Calculated properties

| Compound | Symmetry | Case | Functional | Remark | Result |
|---|---|---|---|---|---|
| Fe11O12 | #2 | - | r2SCAN+U | - | average volume per atom 10.3 Å³ per atom |
| ordered Sn0.5Ge0.5 | #12 | (10-1) surface | r2SCAN | - | surface formation energy 0.86 J/m² |
| tetragonal CuFe2O4 | #141 | - | r2SCAN+U | - | average volume per atom 10.6 Å³ per atom |
| CaZn3S4 | #31 | - | r2SCAN | - | formation energy from the elements -1.31 eV per atom |
| ErCoGe | #189 | - | r2SCAN | 4f moments left out; the magnetic order is undecided | total magnetic moment per atom 0.00 μ_B/atom |
| NbVO5 | #82 | - | r2SCAN | - | calculated minimum vertical gap between the valence and conduction bands 2.67 eV |
| Fe7Al | #12 | (20-3) surface | r2SCAN | - | surface formation energy 2.37 J/m² |
| CdPbAs8 | #2 | - | r2SCAN+rVV10 | - | D_calc 5.86 g cm⁻³; signed distance to the hull of all other phases (positive above) 45 meV atom⁻¹; cohesive energy 2.90 eV per atom; electronic DOS g(E_F) 0.05 per eV per atom |
| Co3Ga4 | #123 | - | r2SCAN | - | total magnetic moment per atom 0.00 μ_B/atom |
| Cs2HgPb | #63 | - | r2SCAN | - | total magnetic moment per atom 0.00 μ_B/atom |
| Co2Rh | Pnma | (101) surface | PBEsol | - | E_vac − E_F 5.06 eV |
| InSiS | P-3m1 | - | r2SCAN+rVV10 | - | D_calc 4.00 g cm⁻³; signed distance to the hull of all other phases (positive above) 17 meV atom⁻¹; cohesive energy 3.97 eV per atom |
| Y2ZnGeO6 | #29 | - | r2SCAN | - | total magnetic moment per atom 0.00 μ_B/atom |
| MnCo3 | P63/mmc | - | PBEsol | - | B_0 224 GPa |
| CuMgO2 | I41/amd | - | r2SCAN | - | shear modulus G 88 GPa; Young's modulus of elasticity 221 GPa |
| ZrNb3Fe8 | #156 | (10-13) surface | PBEsol | - | surface formation energy 3.03 J/m² |